monoclinic zirconia, N interstitial (N(i)), charge +3, atom: Zr with 7 O at 2.00 to 2.34 Å and 1 N at 2.70 Å, 2.7 Å from the defect
functional: r2SCAN ΔSCF
remark: such values missed their lab check, which had only other elements
E_B(Zr 3d) − E_B(Zr 3d, perfect crystal): 0.84 eV
initial-state contribution to the Zr 3d core-level shift relative to the perfect crystal: 0.84 eV
final-state term of the Zr 3d CLS (referenced to the defect-free bulk): 0.00 eV

the reaction N2H4* → NH2NH* + H* on Mo(111)
functional: rev-vdW-DF2
remark: this method missed its lab check
energy barrier for the surface reaction from the adsorbed initial state: 0.46 eV
E_TS relative to the gas-phase reactant: -1.01 eV

hydroxylated rutile SnO2(110), with 4.7 terminal OH and 4.7 bridging OH per nm², inhibitor layer of (dimethylamino)trimethylsilane (bound by SiMe3(NMe2) + H* → SiC3H9* + C2H7N), inhibitor coverage 0.8 nm⁻² (molecules), 1.29 nm² cell
functional: r2SCAN+rVV10
remark: this layer may not form
vdW surface coverage fraction: 0.25
diameter of the largest gap in the layer: 8.0 Å
mean z_top of the molecules above the surface: 3.5 Å

h-boron nitride (space group P6_3/mmc, no. 194), H at the N position (H(N))
functional: r2SCAN+rVV10 with HSE06 band edges
remark: the host's gap may be too narrow
transition level ε(0/2+) measured from the VBM: 1.40 eV
transition level ε(0/2+) measured down from the CBM: 4.11 eV
transition level ε(-/0) measured from the VBM: 4.91 eV
transition level ε(-/0) measured down from the CBM: 0.60 eV